DFT results

With r²SCAN, we obtain for Ge1 Mn5 (Cmmm) (remark: the magnetic order is undecided) a largest atomic moment of 3.72 μB, a magnetisation of 0.33 T and a size of the spin polarisation at Fermi level of 2 %.
With r²SCAN, we obtain for Co1 Mo1 Pt2 (Pmma) (remark: the magnetic order is undecided) a largest atomic moment of 2.10 μB, a magnetisation of 0.00 T, a size of the spin polarisation at Fermi level of 0.00 % and a lead of parallel spins over the best other order of -1 meV per magnetic atom.
Calculations on Cu1 La2 O5 Sr1 (C2/m) with r²SCAN yield a largest atomic moment of 0.45 μB, a magnetisation of 0.00 T and a lead of parallel spins over the best other order of -67 meV per magnetic atom.
With r²SCAN, we obtain for Ca1 Fe3 Sn4 (Fmmm) (remark: the magnetic order is undecided) a largest atomic moment of 2.83 μB, a magnetisation of 0.56 T, a size of the spin polarisation at Fermi level of 8 % and a lead of parallel spins over the best other order of 3 meV per magnetic atom.